First-principles data

| crystal | system | method | remark | quadrupole coupling eQVzz/h of ²⁵Mg [MHz] | net spin on the atom (in its Voronoi cell) [electrons] |
|---|---|---|---|---|---|
| MgO | carbon incorporated on the oxygen sublattice, charge +2, spin 1, about C2v symmetry, nucleus: Mg with 6 O at 2.02 to 2.38 Å, 3.18 Å from the atom with the most spin, mean of 2 alike | DD-PBE0 on HSE06 geometries | this charge is never the stable one | 7.03 | 0.006 |